Simulation summary

With MACE-MPA-0 (machine-learned potential), we obtain for Ta5Ru3 (P4/mmm) a lowest optical-branch frequency at the BZ center (negative for an imaginary mode) of 54.84 cm⁻¹.
With DFT-PBEsol, we obtain for TiVO₄ (#11) a lowest optical-branch frequency at the BZ center (negative for an imaginary mode) of 32.49 cm⁻¹.
Calculations on Nb₂CoAl₃ (#194) with SevenNet-l3i5 (machine-learned potential) yield a lowest optical-branch frequency at the BZ center (negative for an imaginary mode) of 96.36 cm⁻¹.
Calculations on Ru₇Co (#187) with MACE-MPA-0 (machine-learned potential) yield a lowest optical-branch frequency at the BZ center (negative for an imaginary mode) of 66.58 cm⁻¹.
Calculations on TaPt₄ (#87) with DFT-PBEsol yield a lowest optical-branch frequency at the BZ center (negative for an imaginary mode) of 101.2 cm⁻¹.
With DFT-PBEsol, we obtain for Pt₃Cu₂ (#166) a lowest optical-branch frequency at the BZ center (negative for an imaginary mode) of 47.21 cm⁻¹.
Calculations on TiIrAu (C2/m) with PET-OMAD-S (machine-learned potential) yield a lowest optical-branch frequency at the BZ center (negative for an imaginary mode) of 53.00 cm⁻¹.
Calculations on ordered Hf₀.₂Zr₀.₈Zn (#123) with MACE-MPA-0 (machine-learned potential) yield a lowest optical-branch frequency at the BZ center (negative for an imaginary mode) of 57.50 cm⁻¹.
Calculations on AgCd2GaSe4 (I-42m) with DFT-PBEsol yield a lowest optical-branch frequency at the BZ center (negative for an imaginary mode) of 32.80 cm⁻¹.
With MACE-MPA-0 (machine-learned potential), we obtain for Cu₂Ni₃Sn₂ (#8) a lowest optical-branch frequency at the BZ center (negative for an imaginary mode) of 48.38 cm⁻¹.
With MACE-MPA-0 (machine-learned potential), we obtain for Ta₂Co₆B (#225) a lowest optical-branch frequency at the BZ center (negative for an imaginary mode) of 80.62 cm⁻¹.
Calculations on ZrCo6Si6 (P6/mmm) with DFT-PBEsol yield a lowest optical-branch frequency at the BZ center (negative for an imaginary mode) of -97.39 cm⁻¹.